First-principles data

With LC-ωPBE-D3(BJ)/SMD//B3LYP-D4, we obtain for the aqueous oxidation of the Si-Sn bond of SiH3-SnH3 (a cluster model of SiGeSn) by H2O2 (3 further explicit waters, etchant at 1 mol/L, an alternative to the lowest path found, multistep oxidation) (remark: this method missed its lab check) an activation free energy at 25 °C (largest rise from the reactants or any earlier minimum) of 151.8 kJ/mol.
Calculations on the reaction of H3PO4 with In(OH)2(H2O)–NH2 (model compound for InN) that cleaves the In–N linkage in aqueous solution (3 additional explicit water molecules, 1 M etchant, pathway in which the metal first binds the incoming group) with r²SCAN-D4/SMD//B3LYP-D4 (remark: this method missed its lab check; the metal has fewer neighbors than in many solids, so may react far more easily than its film; the metal may hold too few waters; ωB97M-V's barriers on metals are below measured ones) yield an activation free energy at 25 °C (largest rise from the reactants or any earlier minimum) of 61.9 kJ/mol and a log10 k (Eyring, per bond, k in s⁻¹, 25 °C, 1 M etchant) of 2.0.
With ωB97M-V/SMD//B3LYP-D4, we obtain for the breaking of the germanium–oxygen bond of Ge(OH)3-OSi(OH)3, a cluster mimicking the oxide formed from SiGe, by the F⁻ ion in water (3 additional explicit H₂O, etchant at 1 mol L⁻¹, associative reaction path) (remark: this method missed its lab check) an activation free energy at 25 °C (largest rise from the reactants or any earlier minimum) of 64.3 kJ/mol, a log10 k (Eyring, per bond, k in s⁻¹, 25 °C, 1 M etchant) of 1.5 and an Eyring log(k2/M⁻¹ s⁻¹) per bond at 25 °C and infinite dilution of 3.8.
Calculations on HF-mediated Si–O bond hydrolysis in Si(OSiH3)(OH)2–OSiH3 (SiO2 cluster model) in water (microsolvated by 3 extra waters, 1 mol/L etchant, associative route, not the most favorable path found) with PBE0-D3(BJ)/SMD//B3LYP-D4 (remark: this method missed its lab check) yield an activation free energy at 25 °C (largest rise from the reactants or any earlier minimum) of 88.7 kJ/mol.
Calculations on the aqueous cleavage of the Si-N bond of Si(NHSiH3)(NH2)2-NH2 (a cluster model of silicon nitride) by HF (3 further explicit waters, etchant at 1 mol/L, an alternative to the lowest path found, associative path) with ωB97M-V/SMD//B3LYP-D4 (remark: this method missed its lab check; ωB97M-V's Si-N barriers are far below those from measured etch rates) yield an activation free energy at 25 °C (largest rise from the reactants or any earlier minimum) of 19.5 kJ/mol.
Calculations on the Si-N bond-breaking reaction in wet etching of silicon nitride by aqueous F⁻ (cluster model Si(OH)3-NHSi(OH)3) (3 additional explicit H₂O, etchant at 1 mol L⁻¹, associative reaction path) with r²SCAN-D4/SMD//B3LYP-D4 (remark: this method missed its lab check; ωB97M-V's Si-N barriers are far below those from measured etch rates) yield an activation free energy at 25 °C (largest rise from the reactants or any earlier minimum) of 36.9 kJ/mol and a log10 k (Eyring, per bond, k in s⁻¹, 25 °C, 1 M etchant) of 6.3.
With ωB97M-V/SMD//B3LYP-D4, we obtain for the aqueous cleavage of the B-N bond of B(NH2)(OH)-NHB(NH2)2 (a cluster model of boron nitride) by F⁻ (3 additional explicit H₂O, etchant at 1 mol L⁻¹, associative reaction path) (remark: this method missed its lab check) an activation free energy at 25 °C (largest rise from the reactants or any earlier minimum) of 93.7 kJ/mol, a log10 k (Eyring, per bond, k in s⁻¹, 25 °C, 1 M etchant) of -3.6 and an Eyring log(k2/M⁻¹ s⁻¹) per bond at 25 °C and infinite dilution of -3.6.
Calculations on NH3-mediated Sn–O bond hydrolysis in Sn(OH)3–OSn(OH)3 (SnO2 cluster model) in water (with 3 extra water molecules treated explicitly, 1 mol L⁻¹ etchant, via hydrolysis) with LC-ωPBE-D3(BJ)/SMD//B3LYP-D4 (remark: this method missed its lab check; the metal has fewer neighbors than in many solids, so may react far more easily than its film; the metal may hold too few waters; ωB97M-V's barriers on metals are below measured ones; forms with a further bridge, which can be much lower, were left out) yield an activation free energy at 25 °C (largest rise from the reactants or any earlier minimum) of 41.3 kJ/mol and a log10 k (Eyring, per bond, k in s⁻¹, 25 °C, 1 M etchant) of 5.6.
Calculations on the reaction of PO(OH)2-OSi(OH)3 (phosphosilicate glass model cluster) with H3PO4 in water to break the P–O bond (3 further explicit waters, etchant at 1 mol/L, an alternative to the lowest path found, dissociative path) with PBE0-D3(BJ)/SMD//B3LYP-D4 (remark: this method missed its lab check; rough, as a constrained structure stands in for a saddle) yield an activation free energy at 25 °C (largest rise from the reactants or any earlier minimum) of 158.4 kJ/mol.
With r²SCAN-D4/SMD//B3LYP-D4, we obtain for the cleavage of the Si-N bond in SiH(NH2)2-NHSiH3 (a model cluster for hydrogen-rich silicon nitride or polysilazane) by aqueous H3PO4 (microsolvated by 3 extra waters, 1 mol/L etchant, associative route, not the most favorable path found) (remark: this method missed its lab check; ωB97M-V's Si-N barriers are far below those from measured etch rates) an activation free energy at 25 °C (largest rise from the reactants or any earlier minimum) of 31.6 kJ/mol.
With r²SCAN-D4/SMD//B3LYP-D4, we obtain for the aqueous cleavage of the Si-O bond of SiF3-OPO(OH)2 (a cluster model of phosphosilicate glass) by HF with H3O⁺ (3 further explicit waters, etchant at 1 mol/L, its parts already together, associative path) (remark: this method missed its lab check) an activation free energy at 25 °C (largest rise from the reactants or any earlier minimum) of 23.6 kJ/mol and a lg(k/s⁻¹) per bond from Eyring theory at 25 °C and c(preassociated etchant) = 1 mol/L of 8.7.
Calculations on H3PO4-mediated Si–O bond hydrolysis in Si(OSiH3)2F–OSiH3 (SiO2 cluster model) in water (3 additional explicit H₂O, etchant at 1 mol L⁻¹, associative reaction path) with r²SCAN-D4/SMD//B3LYP-D4 (remark: this method missed its lab check) yield an activation free energy at 25 °C (largest rise from the reactants or any earlier minimum) of 59.4 kJ/mol and a log10 k (Eyring, per bond, k in s⁻¹, 25 °C, 1 M etchant) of 2.4.
With r²SCAN-D4/SMD//B3LYP-D4, we obtain for H2O2-mediated cleavage of the Sn–N bond in aqueous solution (O–O bond preserved, oxidised tin nitride surface modelled as a Sn(OH)3-NHSn(OH)3 cluster) (3 additional explicit water molecules, 1 M etchant, pathway in which the metal first binds the incoming group) (remark: this method missed its lab check; a lower path may exist; the metal has fewer neighbors than in many solids, so may react far more easily than its film; the metal may hold too few waters; ωB97M-V's barriers on metals are below measured ones; forms with a further bridge, which can be much lower, were left out) an activation free energy at 25 °C (largest rise from the reactants or any earlier minimum) of 97.7 kJ/mol and a log10 k (Eyring, per bond, k in s⁻¹, 25 °C, 1 M etchant) of -4.3.
Calculations on aqueous-phase HF2⁻-induced scission of the silicon–nitrogen bond in SiH(NH2)2-NHSiH3 (a cluster representing hydrogen-rich nitride or polysilazane) (3 additional explicit H₂O, etchant at 1 mol L⁻¹, associative reaction path) with DLPNO-CCSD(T)/CBS//B3LYP-D4 plus ωB97M-V/SMD solvation (remark: this method missed its lab check; probably overstates the barrier, as another protonated group would leave first; ωB97M-V's Si-N barriers are far below those from measured etch rates) yield an activation free energy at 25 °C (largest rise from the reactants or any earlier minimum) of 70.4 kJ/mol and a log10 k (Eyring, per bond, k in s⁻¹, 25 °C, 1 M etchant) of 0.5.
Calculations on the aqueous cleavage of the Si-Si bond of SiH(OH)-SiH2 in the ring SiH(OH)(SiH2)3 (a cluster model of amorphous silicon) by HF2⁻ (3 additional explicit H₂O, etchant at 1 mol L⁻¹, associative reaction path) with ωB97M-V/SMD//B3LYP-D4 (remark: this method missed its lab check) yield an activation free energy at 25 °C (largest rise from the reactants or any earlier minimum) of 43.3 kJ/mol, a log10 k (Eyring, per bond, k in s⁻¹, 25 °C, 1 M etchant) of 5.2 and an Eyring log(k2/M⁻¹ s⁻¹) per bond at 25 °C and infinite dilution of 5.2.
Calculations on the rupture of the Si–N linkage upon HF2⁻ attack on Si(NH2)2F–NHSiH3 (a molecular model of silicon nitride) in aqueous media (1 further explicit water, etchant at 1 mol/L, an alternative to the lowest path found, associative path) with PBE0-D3(BJ)/SMD//B3LYP-D4 (remark: this method missed its lab check; with so few waters the separated reactants lie too high, so the etchant seems too reactive; ωB97M-V's Si-N barriers are far below those from measured etch rates) yield an activation free energy at 25 °C (largest rise from the reactants or any earlier minimum) of 50.0 kJ/mol.
With r²SCAN-D4/SMD//B3LYP-D4, we obtain for the aqueous cleavage of the Si-N bond of Si(OPO(OH)2)(OH)2-NHSiH3 (a cluster model of nitride in phosphoric acid) by H3PO4 (3 additional explicit H₂O, etchant at 1 mol L⁻¹, associative reaction path) (remark: this method missed its lab check; ωB97M-V's Si-N barriers are far below those from measured etch rates) an activation free energy at 25 °C (largest rise from the reactants or any earlier minimum) of 25.4 kJ/mol and a log10 k (Eyring, per bond, k in s⁻¹, 25 °C, 1 M etchant) of 8.3.
Calculations on aqueous-phase scission of the silicon–germanium bond in SiH(GeH3)2-GeH3 (a molecular model for SiGe) by the F⁻ ion (3 additional explicit H₂O, etchant at 1 mol L⁻¹, associative reaction path) with r²SCAN-D4/SMD//B3LYP-D4 (remark: this method missed its lab check; ωB97M-V's barriers for Ge and SiGe are far above those from measured etch rates) yield an activation free energy at 25 °C (largest rise from the reactants or any earlier minimum) of 89.1 kJ/mol and a log10 k (Eyring, per bond, k in s⁻¹, 25 °C, 1 M etchant) of -2.8.
Calculations on the rupture of the Si–N bond of Si(NH2)2F-NHSiH3 (a model cluster for silicon nitride) by a water molecule with the aid of ethane-1,2-diamine in aqueous solution (+3 explicit H2O, 1 M etchant, associative route, 2nd alternative to the lowest route found) with ωB97M-V/SMD//B3LYP-D4 (remark: this method missed its lab check; ωB97M-V's Si-N barriers are far below those from measured etch rates) yield an activation free energy at 25 °C (largest rise from the reactants or any earlier minimum) of 59.2 kJ/mol.
With ωB97M-V/SMD//B3LYP-D4, we obtain for the aqueous oxidation of the Si-H bond of Si(OSiH3)(SiH3)2-H (a cluster model of silicon's native oxide) by HO2⁻ (extra explicit H2O: 3, etchant: 1 mol/L, reaction type: multistep oxidation) (remark: this method missed its lab check; probably too high, as this functional overestimates saddles with a long O-O bond) an activation free energy at 25 °C (largest rise from the reactants or any earlier minimum) of 61.5 kJ/mol, a log10 k (Eyring, per bond, k in s⁻¹, 25 °C, 1 M etchant) of 2.0 and an Eyring log(k2/M⁻¹ s⁻¹) per bond at 25 °C and infinite dilution of 3.2.
With LC-ωPBE-D3(BJ)/SMD//B3LYP-D4, we obtain for NH2O⁻-mediated Si–O bond scission in the SiO2 model cluster Si(OH)F2-OSiH3 in water (microsolvated by 3 extra waters, 1 mol/L etchant, associative route, not the most favorable path found) (remark: this method missed its lab check) an activation free energy at 25 °C (largest rise from the reactants or any earlier minimum) of 97.6 kJ/mol.
With ωB97M-V/SMD//B3LYP-D4, we obtain for the aqueous cleavage of the Si-O bond of Si(OH)3-OSiH3 (a cluster model of SiO2) by acid hydrolysis with H3O⁺ (no further explicit waters, etchant at 1 mol/L, associative path) (remark: this method missed its lab check; with so few waters the separated reactants lie too high, so the etchant seems too reactive) an activation free energy at 25 °C (largest rise from the reactants or any earlier minimum) of 76.2 kJ/mol, a log10 k (Eyring, per bond, k in s⁻¹, 25 °C, 1 M etchant) of -0.6 and an Eyring log(k2/M⁻¹ s⁻¹) per bond at 25 °C and infinite dilution of -0.6.
Calculations on the aqueous cleavage of the Si-O bond of SiF2-O in the ring SiF2O(SiH2O)3 (a cluster model of SiO2) by OH⁻ (3 additional explicit H₂O, etchant at 1 mol L⁻¹, associative reaction path) with PBE0-D3(BJ)/SMD//B3LYP-D4 (remark: this method missed its lab check) yield an activation free energy at 25 °C (largest rise from the reactants or any earlier minimum) of 56.8 kJ/mol and a log10 k (Eyring, per bond, k in s⁻¹, 25 °C, 1 M etchant) of 2.8.
Calculations on H3PO4-mediated Si–O bond hydrolysis in Si(OH)3–OSiF3 (SiO2 cluster model) in water (microsolvated by 3 extra waters, 1 mol/L etchant, associative route, not the most favorable path found) with ωB97M-V/C-PCM//B3LYP-D4 (remark: this method missed its lab check) yield an activation free energy at 25 °C (largest rise from the reactants or any earlier minimum) of 87.5 kJ/mol.